First-principles data

compound; space group; case; functional; remark; result
AlCu; Pm-3m; +2.4% biaxial strain parallel to (001); rSCAN; doubtful; energy relative to the unstrained cell -6.535 meV/atom
SnTiBa2O6; Fm-3m; pressurized to 3 GPa; HSE06; -; calculated smallest direct gap 4.788 eV